Computed values

| Crystal | Symmetry | Case | Functional | Remark | Density of states within about 0.4 eV of the Fermi level [states/eV per atom] |
|---|---|---|---|---|---|
| Si₃CSn₂ | P3m1 | - | LAK | - | 0.076 |
| Ti₂SiGe | C2/m | neutral germanium monovacancy (VGe), 36-atom supercell, +2.4% in-plane biaxial strain, (001)-oriented in the ordered crystal's frame | WC | - | 0.694 |
| MoW₂Nb | Pmmm | tantalum substituting for niobium (TaNb), Ta doping level: 25% | revPBE | - | 0.443 |
| CuNaAs | P6₃/mmc | - | PBE+D3(BJ) | doubtful | 0.577 |